First-principles data

DD-PBE0 on HSE06 geometries predicts that C on Al's site in wurtzite AlN [P63mc] (charge -2, spin 1/2, about Cs symmetry, nucleus: Al with 4 N at 1.86 to 1.90 Å, 2.95 Å from the atom with the most spin, mean of 2 alike) (remark: this charge is never the stable one; the isotropic part lacks core polarization) has a ²⁷Al isotropic hyperfine coupling constant of 18.1 MHz and a ²⁷Al anisotropic hyperfine constant b (A∥ = a + 2b) of 2.07 MHz.
r2SCAN on HSE06 geometries gives Cr on Al's site in α-Al2O3 [R-3c] (charge 0, spin 3/2, about C3 symmetry, nucleus: Al with 6 O at 1.84 to 1.98 Å, 3.26 Å from the atom with the most spin, mean of 3 alike) (remark: the isotropic part lacks core polarization) a ²⁷Al isotropic hyperfine coupling constant of 3.23 MHz and a ²⁷Al anisotropic hyperfine constant b (A∥ = a + 2b) of 0.69 MHz.